{"compound": "MgZnAl4O8 (magnesium zinc aluminum oxide)", "space_group": "F-43m, #216", "method": "DFT (PBEsol)", "formation energy [eV/atom]": -2.85}
{"compound": "HfZrN2I2", "space_group": "R3m, #160", "system": "2D sheet, 1L", "method": "DFT-LDA", "remark": "doubtful", "ionization potential [eV]": 5.00}
{"compound": "Sc9Al9S2N16", "space_group": "P31m, #157", "system": "long dopant–dopant distance", "method": "LAK", "remark": "doubtful: it includes the strain energy of another functional's geometry", "interaction energy of the pair (negative for attraction) [eV]": -0.105}
{"compound": "ZrWO5 (zirconium tungsten oxide)", "space_group": "Cc, #9", "method": "mBJ", "calculated band gap [eV]": 2.91}